{"formula": "zinc-blende AlP", "case": "(110) surface plane, 3.9 Å thick film", "xc": "HSE06", "computed minimum vertical band gap [eV]": 3.214, "experiment": "bulk AlP (zincblende, F-43m): smallest direct gap 3.63 eV (4 K, optical)"}